compound	space group	case	theory	result
Al2GeTe	I-42d	zinc substituting for aluminum (ZnAl)	the study of a defect (r2SCAN+rVV10, against HSE06's band edges)	defect's formation energy in mid-gap, under the growth that favours it 0.46 eV
Bi14MoO24	P1	interstitial S	the study of a defect (r2SCAN, against HSE06's band edges)	defect's formation energy in mid-gap, under the growth that favours it 1.98 eV; interstitial's formation energy in mid-gap, from its element 1.05 eV
kawazulite (Bi2Te2Se)	-	hydrogen interstitial (H_i)	the study of a defect (r2SCAN+rVV10, against HSE06's band edges)	defect's formation energy in mid-gap, under the growth that favours it 1.47 eV
Ga2Te3 (digallium tritelluride)	Cc	antimony substituting for tellurium (SbTe)	the study of a defect (r2SCAN+rVV10, against HSE06's band edges)	defect's formation energy in mid-gap, under the growth that favours it 0.49 eV